Calculated properties

Q: What does r2SCAN meta-GGA give for the (011) surface of orthorhombic Sc7Pd39Sn8SiB (space group Imm2, No. 44)?
A: The surface energy per unit area is 1.38 J/m².